BLYP run on BaPtIn3 (I4mm, tetragonal) finished: lowest optical phonon at the zone centre (negative if imaginary) = 36.99 cm⁻¹
PET-OMAD-S (machine-learned potential) run on MgPb3Sn2Te6 (P3m1, trigonal) finished: lowest optical phonon at the zone centre (negative if imaginary) = 28.21 cm⁻¹
DFT (PBEsol) run on GaAl2BP4 (P3m1) finished: lowest optical phonon at the zone centre (negative if imaginary) = 72.12 cm⁻¹, mean lattice thermal conductivity at 300 K = 18.86 W/(m K), lattice thermal conductivity across the c axis at 300 K = 20.63 W/(m K), lattice thermal conductivity along the c axis at 300 K = 15.31 W/(m K), mean lattice thermal conductivity at 300 K with a single isotope of each element = 19.14 W/(m K)
DFT (PBEsol) run on YScSi2 (Amm2, orthorhombic), with the lattice vectors of YScGe2 finished: lowest optical phonon at the zone centre (negative if imaginary) = 164.7 cm⁻¹